crystal  functional  remark  reaction enthalpy at 298 K [kJ/mol]
gas-phase reaction IrO3 → IrO2 + O  ωB97M(2)//PBE0-D3(BJ)  not checked against measurements  408.5